First-principles data

Calculations on ordered Ag$_2$HfS$_2$Te$_{0.5}$Se$_{0.5}$ (Cm, #8) with r2SCAN yield a ΔE$_f$ of -0.8 eV per atom.

Calculations on the Pt-Sn compound Pt$_8$Sn (I4/mmm, #139) with r2SCAN+D3(BJ)+SOC (remark: doubtful: it includes the strain energy of another functional's geometry) yield a ΔE$_f$ of -0.1 eV per atom.

With r2SCAN, we obtain for scandium zirconium nitride (Sc$_2$ZrN$_3$) (Immm, #71) a ΔE$_f$ of -2.2 eV per atom.

With LDA, we obtain for Ti4Nb4Ir (I4/mmm) (remark: doubtful: it includes the strain energy of another functional's geometry) a ΔE$_f$ of -0.2 eV per atom.